DFT results

r2SCAN meta-GGA predicts that PbCrF6 (Fm-3m) (remark: doubtful: the run may have ended in a false, metastable or unconverged electronic or spin state) has an electronic DOS in a window of about ±0.2 eV centered on the Fermi energy of 1.010 states/eV per atom and a spin polarization near the Fermi level of 100 %. r2SCAN meta-GGA predicts that VTl2F4 (I4/mmm) ((110)-plane biaxial strain: -2%) has an electronic DOS in a window of about ±0.2 eV centered on the Fermi energy of 0.135 states/eV per atom, a spin polarization near the Fermi level of 85.74 %, a largest atomic spin magnetic moment of 2.649 μ_B, an elastic strain energy of 3.459 meV/atom and a ⟨σ∥⟩ (tension positive) of -1.471 GPa.